Calculated properties

Crystal, Symmetry, Case, Theory, Result
Fe7Ni3, C2/m, (20-1) surface, r2SCAN meta-GGA, work function 4.41 eV
Ti3Tc2Sn, "P4/mmm, tetragonal", -, r2SCAN meta-GGA, magnetic moment 0.00 μB/atom
CaMg2Bi2, "P-3m1, trigonal", -, DD-r2SCANH with spin-orbit coupling, theoretical energy band gap 0.84 eV
Ca5As4P4, "C2/m, monoclinic", -, r2SCAN+rVV10, ΔH_f -1.05 eV/atom
Sc7ZrN8, "Fm-3m, cubic", -, r2SCAN meta-GGA, mass per unit volume 4.70 g/cc; signed distance to the hull of all other phases (positive above) -3 meV/atom; cohesive energy 6.69 eV/atom; density of states at the Fermi level 0.11 per eV per atom
Sc3AgS, "Cmcm, orthorhombic", -, r2SCAN meta-GGA, bulk elastic modulus 84 GPa
La4Ga2Sn5, "P2/m, monoclinic", -, anisotropic Eliashberg theory in PBEsol, superconducting transition temperature from anisotropic Eliashberg theory 0.0 K
Y3Pd3Ga8, "Immm, orthorhombic", -, r2SCAN meta-GGA, magnetic moment 0.00 μB/atom
Cu2Al2TeSe3, C2, -, "AMSET without the carriers' screening of phonons (r2SCAN's bands fitted to HSE06's, with spin-orbit coupling)", "AMSET-calculated hole mobility μ_h at 600 K 21 cm² V⁻¹ s⁻¹; peak thermoelectric power factor (PF) for holes calculated with AMSET at 600 K 15.7 μW/(cm K²); AMSET-predicted Seebeck coefficient α at n_h = 10¹⁹ cm⁻³ and T = 600 K 427 μV/K; ZT_max (p-type, T = 600 K, κ_ph assumed) 0.57; hole mobility μ_h at 600 K along the second-highest-mobility axis (AMSET) 20 cm² V⁻¹ s⁻¹; hole POP scattering rate at 600 K (undoped crystal) 85.4 per ps"
Fe5Ni4, I4/mmm, "double counting: fixed, bands: r2scan, kelvin: 600", "r2SCAN+DMFT at 600 K with a fixed double counting, paramagnetic, with an assumed rate for phonons", ρ_DMFT(600 K) 80 micro-ohm cm; DMFT Seebeck coefficient at 600 K -3.3 μV/K
half-Heusler ScPtSb, "F-43m, cubic", -, HSE06 hybrid DFT, "aa component of the lattice thermal conductivity tensor at 300 K (phonon Boltzmann equation, DFT-HSE06) 13.94 W m⁻¹ K⁻¹; HSE06 phonon thermal conductivity in the b direction at 300 K from Boltzmann transport theory 13.94 W m⁻¹ K⁻¹; lattice thermal cond. κ_latt ∥ c (T = 300 K, HSE06, Boltzmann eq.) 13.94 W m⁻¹ K⁻¹; phonon mean free path at 50% cumulative lattice thermal conductivity at 300 K (BTE, HSE06) 91.5 nm; average isotopically pure lattice thermal conductivity at 300 K (BTE, HSE06) 14.03 W m⁻¹ K⁻¹; Γ_4ph/Γ_total of heat-carrying phonons (HSE06, 300 K) 3.9 %"
TiMoB2, "Amm2, orthorhombic", -, r2SCAN meta-GGA, ΔH_f -0.86 eV/atom